Computed values

Task: estimate the HISS result for a Ge dangling bond (backed by two Ge and one O) with B in place of the Ge near the interface of Al2O3 on Ge(001) (depth 0.8 Å in the Ge, upper (001) face against Al2O3, interface 1) (remark: one site in one model; the defect moves or rebonds away from this site; not checked against measurements).
Answer: passivation reaction energy (negative if exothermic) exchanging atoms with α-rhombohedral B and Ge (Fermi level at mid-gap of Ge) -0.56 eV

Q: What does r²SCAN with semicore states give for a Zn atom (bonded to 4 O at 1.99 to 2.01 Å) in non-crystalline In-Zn oxide of metal composition In:Zn = 1:3 (melt-quench model no. 2, without defects) (remark: such values missed their lab check; a learned potential made the glass)?
A: The ⁶⁷Zn NMR quadrupolar coupling parameter C_Q is -13.8 MHz.

Task: estimate the r²SCAN+rVV10 result for an O atom (bonded to C, and to Al of the surface) of intact adsorbed hexafluoroacetylacetone (enol) on a-Al2O3 (7.2 OH/nm²) (adsorbed at a surface density of 0.90 × 10¹⁴ per cm²) (remark: one small patch, and a learned potential made the glass; the surface is metastable, as it has a lower form).
Answer: r(O-C) 1.25 angstrom, oxygen–aluminum bond distance to the surface 1.91 angstrom and vertical offset Δz from the highest non-H atom of the pre-adsorption surface -0.1 angstrom

Q: What does DD-r²SCAN give for a substitutional titanium impurity in cubic diamond (C) (lowest-energy configuration for each charge state)?
A: The relaxation volume in charge state 0 is 11.2 Å³, the formation energy sensitivity to equibiaxial tensile strain in the (001) plane for the defect with charge 0, ∂E_form/∂ε is -586 meV/%, the strain derivative of the defect formation energy for uniaxial stress along [110] (tensile strain positive), charge state 0, minimum over defect orientations is -397 meV/% and the highest slope of formation energy vs. tensile strain among defect orientations, uniaxial stress along [110], charge 0 is -184 meV/%.

Q: What does r²SCAN+rVV10 give for the tetragonal (P42/nmc) phase of Hf0.5Zr0.5O2 doped with Ba on 3.12% of cation sites, with 1.56% of the O sites vacant for charge compensation (coherent with the (111) plane of the polar phase at 0% biaxial strain, in its own most stable orientation, one SQS supercell (Zr16Hf15BaO63)) (remark: the tetragonal cell is distorted, and is tetragonal only on average)?
A: The cell volume normalised by the number of cation sites is 33.77 Å³ and the mean in-plane stress (tensile positive) is 0.8 GPa.

Q: What does LAK + Landauer transport give for S substituting for Co at the Σ3 (112)[1-10] symmetric tilt grain boundary in fluorite CoSi2 (0.96 solute atoms per nm²) (remark: the same calculation in r2SCAN missed its lab check on pure metals' clean boundaries; may not be converged)?
A: The RA_doped − RA_clean is -0.29 fΩ m², the RA product is 1.52 fΩ m², the mean electron reflection probability is 55.0 % and the areal Landauer conductance is 0.3628 ×10¹⁵ S/m².

Q: What does RPBE on rescaled r²SCAN geometries give for a self-supporting film (orientation (010), thickness 1.84 nm) of orthorhombic NiSi (Pnma) (11 atomic layers thick, [001] transport direction, T = 300 K) (remark: not checked against measurements)?
A: The width-normalized ballistic conductance at ΔE_F = -0.2 eV is 9.51 G₀/nm, the width-normalized ballistic conductance at ΔE_F = -0.1 eV is 9.53 G₀/nm, the width-normalized ballistic conductance at ΔE_F = +0.1 eV is 9.31 G₀/nm and the width-normalized ballistic conductance at ΔE_F = +0.2 eV is 9.40 G₀/nm.

Task: estimate the RPBE + transition-state theory with r²SCAN vibrations result for Ni-Al divacancy in Ni5Al3 (Cmmm) (with the a axis shorter than b) (remark: the same calculation in r2SCAN missed its lab check on diffusion in compounds; a lower path may exist).
Answer: log10(D_defect,c / cm² s⁻¹) at 300 °C -11.1

Q: What does RPBE//rev-vdW-DF2 give for Mo(NH)Br* dissociation to MoBr* + NH* on β-Mo2N(001) (Mo/N termination) (remark: this method puts whole depositions too far uphill)?
A: The reaction energy with each species adsorbed separately is 0.45 eV.

Task: estimate the rev-vdW-DF2 result for the reaction Ru(acac)(CO)2* → Ru(acac)(CO)* + CO* on Ru(0001) (acac: acetylacetonate).
Answer: r(Ru···C) of the scissile bond in the transition structure 2.89 angstrom, magnitude of the imaginary frequency at the transition state in the rigid-slab approximation 71 1/cm, net Bader charge of the adsorbate at the transition state -0.74 e and ZPE(TS) − ZPE(reactant state) -0.01 eV

Q: What does LAK on r²SCAN geometries give for an O atom (bonded to 1 In, 1 Ga and 1 Zn at 1.96 to 2.03 Å) in low-density amorphous InGaZnO4 (5.24 g/cm³) (melt-quench model no. 2, without defects) (remark: such values missed their lab check; a learned potential made the glass)?
A: The ¹⁷O quadrupole coupling constant (C_Q) is -3.55 MHz.

Task: estimate the r2SCAN meta-GGA result for a Zn atom (bonded to 4 O; 3.80 Å from the defect) at an O vacancy (charge 0; the missing O was bonded to 3 In and 1 Ga; nearest metals Ga at 1.8 Å, In at 2.0 Å, In at 2.4 Å, In at 2.5 Å and Ga at 3.5 Å) in In-Ga-Zn oxide (amorphous, 2:1:2 metal atomic ratio) (remark: such values missed their lab check; a learned potential made the glass).
Answer: ⁶⁷Zn NMR quadrupolar coupling parameter C_Q 24.3 MHz and electric-field-gradient (EFG) asymmetry η 0.10

Q: What does ωB97M-V//r²SCAN+rVV10 give for TiCl4/AlN(0001) with NH2 and NH3 on the top-layer Al atoms in a 3:1 ratio (coverage 1.00 × 10¹⁴ cm⁻², molecular state) (remark: not checked against measurements; the slab has an unscreened polarization field)?
A: The electronic adsorption energy ΔE_ads, exothermic negative is -0.49 eV.

Q: What does ωB97M-V//ωB97X-D3(BJ) give for gaseous AlMe3(py) (name: trimethyl(pyridine)aluminium)?
A: The C 2p weight in the hole orbital created by vertical ionization is 78 %, the Al 3p weight in the hole orbital created by vertical ionization is 8 %, the H 1s weight in the hole orbital created by vertical ionization is 6 %, the C 2s weight in the hole orbital created by vertical ionization is 6 % and the root-mean-square orbital radius r_rms of the electron removed by vertical ionization is 2.0 angstrom.

Q: What does ωB97M-V//ωB97X-D3(BJ) give for the gas-phase dissociation BCl3(PMe3)⁺ (in loosely held pieces) → BCl2(PMe3) + Cl⁺ (remark: not checked against measurements)?
A: The dissociation energy at 0 K is 8.94 eV.

Q: What does r²SCAN+rVV10 give for the reaction C5H13O2Si* + H* → C3H8 + C2H6O2Si* at a full inhibitor layer of trimethoxy(propyl)silane (bound by Si(nPr)(OMe)3 + H* → SiC5H13O2* + CH4O; 2.5 per nm²) on a-HfO2 (6.7 OH/nm²) (1.19 nm² supercell) (remark: this method missed its lab check on layers' densities and losses; one patch of a glass that a learned potential made)?
A: The E_a is 2.25 eV, the energy of reaction to the adsorbed products is -0.13 eV, the energy of reaction to the separated products is 0.25 eV and the by-product desorption energy is 0.38 eV.

Q: What does rev-vdW-DF2 give for an ordered monolayer of the phosphonic acid C6H7O3P (R-PO(OH)2 → RPO3* + H2, R = phenyl) on bare Cu(100) substrate (remark: not checked against measurements; a small difference, which magnifies errors)?
A: The reaction energy per additional molecule as coverage goes from 3.94 to 4.51 nm⁻² (negative if favourable) is 0.4 eV and the reaction energy per additional molecule as coverage goes from 4.51 to 5.26 nm⁻² (negative if favourable) is 3.8 eV.

Q: What does HSE06 on r²SCAN geometries give for cubic O3SrTi (Pm-3m) (cubic perovskite structure, in tension along [110], other stresses relaxed) (remark: in r2SCAN the structure is unstable, or nearly so, even before it's strained; on a coarse k-mesh that may miss the band edges)?
A: The bandgap at the r2SCAN peak stress is 0.19 eV.

Q: What does a collision-limit estimate on r²SCAN-D4//PBE0-D3(BJ) give for the gas-phase reaction HfF4(py) → HfF4 + pyridine (py: pyridine) (remark: not checked against measurements)?
A: The common logarithm of an upper bound on the high-pressure-limit rate constant in s⁻¹ at 200 °C is 5.9, the common logarithm of an upper bound on the high-pressure-limit rate constant in s⁻¹ at 300 °C is 7.9 and the common logarithm of an upper bound on the high-pressure-limit rate constant in s⁻¹ at 400 °C is 9.4.

Q: What does RPBE//r²SCAN+rVV10 give for the etch step F(g) → F (on its neighbour Ge), with none of the surface's bonds parted (the first reaction of F• near the Ge-Ge back bond of (*Ge)GeF3; once the site has reacted with 2 F2) on Si0.5Ge0.5(100)-2×1 capped with one F per dimer atom (1.22 nm² surface cell) (remark: r2SCAN+rVV10 missed its lab check on barriers; a barrierless path may exist; a lower path may exist; another bond may react more easily; its electronic state is in doubt; one random arrangement of the alloy; semilocal DFT tends to lower or remove radicals' barriers; the etchant has already bound at the start; the product is barely a minimum; the saddle covers only part of the step; the saddle may be that of another motion)?
A: The energy barrier for the back reaction is -0.01 eV.

Task: estimate the DD-PBE0 on HSE06 geometries result for a vacancy of Ge in diamond-cubic Ge (Fd-3m) (at the measured lattice, charge -1, spin 1/2, about Cs symmetry, nucleus: Ge with 4 Ge at 2.45 to 2.49 Å, 2.49 Å from the atom with the most spin, mean of 2 alike) (remark: probably depends on the cell's size; sensitive to the k-mesh).
Answer: spin-up minus spin-down electron count in the atom's Voronoi cell 0.038 electrons

Task: estimate the rev-vdW-DF2//r²SCAN+rVV10 result for the reaction Mg* + MoF6(g) → [1 Mo in Mg's place, with 4 F adsorbed]* + MgF2(g) at a top Mg atom (originally bonded to 5 O) on MgO (100) surface, no adsorbates (1.41 nm² surface cell) (remark: not checked against measurements).
Answer: reaction energy of the conversion -2.06 eV

Q: What does HSE06 ΔSCF on r²SCAN geometries give for an O atom (of a hydroxyl; neighbours Ga at 1.87 Å (which has 5 O); H at 0.969 Å; 0.97 Å from the defect) at interstitial H (charge -1; as a hydroxyl; nearest metals Ga at 2.4 Å, Zn at 2.6 Å, In at 3.0 Å, Ga at 3.1 Å and Zn at 3.3 Å) in In-Ga-Zn oxide (amorphous, 1:3:2 metal atomic ratio) (remark: a learned potential made the glass; metals trap two of the electrons, and in HSE06 such forms are almost never as stable as charge +1; includes a lasting rearrangement of the glass; without the cell's charged background, about 0.2 eV higher per unit of positive charge)?
A: The O 1s core-level shift (CLS) from the mean O binding energy in the pristine film is 1.09 eV.

Task: estimate the PBE0-D3(BJ)//ωB97X-D3(BJ) result for the gas-phase dissociative electron attachment e⁻ + GeH2(iPr) → GeH(iPr)⁻ + H (remark: not checked against measurements).
Answer: thermodynamic threshold (T = 0 K) 1.45 eV

Q: What does r2SCAN meta-GGA give for H-covered bcc Mo(110) (8.0 H/nm², random deposition followed by annealing) (average of 2 samples, 112 Å² surface supercell)?
A: The mean Mo-H nearest-neighbour distance for bonds between added atoms and the substrate is 1.98 angstrom.

Q: What does PBE0-D3(BJ)/SMD//B3LYP-D4 give for the aqueous cleavage of the Sn-O bond of Sn(OH)3-OZn(OH)(H2O)2 (a cluster model of an oxide of In, Ga, Zn or Sn, such as IGZO or ITO) by HF (plus 3 explicit H2O, etchant conc. 1 M, route beginning with attachment of the incoming group to the metal) (remark: this method missed its lab check; the metal has fewer neighbors than in many solids, so may react far more easily than its film; the metal may hold too few waters; ωB97M-V's barriers on metals are below measured ones; forms with a further bridge, which can be much lower, were left out)?
A: The ΔG‡ at 25 °C (maximum rise in G from the reactants or any prior minimum) is 50.1 kJ/mol and the log10 of the reaction rate per bond in 1/s from the Eyring equation at 25 °C with 1 M etchant is 4.0.

Task: estimate the r²SCAN+rVV10 result for monoclinic (P21/c) HfO2 with Gd on 6.25% of the cation sites, Si on 3.12% of the cation sites and compensating vacancies on 1.56% of the O sites (stress-free, one quasi-random Hf29Gd2SiO63 cell).
Answer: average Born effective charge of Gd 3.94 e, average Born effective charge of Hf 5.10 e, average Born effective charge of Si 3.97 e and average Born effective charge of O -2.54 e

Q: What does HSE06 on r²SCAN geometries give for an O atom (bonded to 1 In, 1 Ga and 2 Zn; 2.86 Å from the defect) at an O vacancy holding two H (charge 0; as two H on metals; the missing O was bonded to 3 In; nearest metals In at 2.0 Å, In at 2.2 Å, In at 2.3 Å, Ga at 3.0 Å and Zn at 3.1 Å) in In-Ga-Zn oxide (amorphous, 4:2:3 metal atomic ratio) (remark: such values missed their lab check; a learned potential made the glass)?
A: The ¹⁷O quadrupole coupling constant (C_Q) is 2.45 MHz.

Task: estimate the ωB97M-V/C-PCM//B3LYP-D4 result for the aqueous-phase reaction between SiF2(GeH3)2 and H2O forming SiF2(OH)(GeH3) and GeH4 (1 M in pure H2O, no dissociation, no explicit solvent waters) (remark: checked against only a few measurements).
Answer: reaction free energy at 25 °C -119.4 kJ/mol

Task: estimate the HSE06 hybrid DFT result for a substitutional niobium impurity at the boron site in h-BN (P6_3/mmc).
Answer: upper limit of the stable charge-state range 2 e and lowest value of q among the stable charge states -2 e

Q: What does HSE06 hybrid DFT give for Sb on Si's site in HfSiO4 (I41/amd) (remark: a charge may not be stable; the host's gap may be too narrow; this method missed its lab check)?
A: The (1+/0) thermodynamic transition level above the valence band edge is 3.95 eV, the (1+/0) thermodynamic transition level below the conduction band edge is 3.26 eV, the (0/1−) thermodynamic transition level above the valence band edge is 3.96 eV and the (0/1−) thermodynamic transition level below the conduction band edge is 3.26 eV.

Task: estimate the PBEsol ΔSCF on r²SCAN+rVV10 geometries result for a Hf atom (in C9H24HfN3; bonded to 3 N, and to 2 O of the surface) of the adsorbed product of the step O-H* + Hf(NEtMe)4 → O-Hf(NEtMe)3* + HNEtMe on hydroxylated (111) surface of bixbyite-type In2O3 with a bridging OH coverage of 3.4 nm⁻² (adsorbed at a surface density of 0.56 × 10¹⁴ per cm²) (remark: its lab check passed, but had no case like this; its calibration, in a metal, may not carry over; the product may have lower forms; less sure for a transition metal in a compound).
Answer: E_B(Hf 4f7/2) (adsorbate-free surface E_vac = 0, calibrated to one experimental line) 19.19 eV